At the rev-vdW-DF2 level, Al(CH3)3F adsorbed on Al-terminated RuAl(100) precovered with 16.7 F per nm² (1.07 nm² cell) (remark: the surface itself rearranges; an adsorbed state may be short-lived; the search may have missed a lower arrangement of the layer) shows a d_min(F–Al), adsorbate F to surface Al of 1.75 Å, a longest intra-adsorbate Al-C bond length of 2.00 Å and an Al–F bond length in the adsorbate of 1.93 Å.

At the r2SCAN+rVV10 level, CH₃F adsorbed on the clean NiAl(110) surface (molecular adsorption, coverage 1.08 nm⁻²) shows a d_min(F_ads-Al_surf) of 2.18 Å, a largest adsorption-induced change in C-F bond length of 0.044 Å and a largest adsorption-induced change in C-H bond length of -0.004 Å.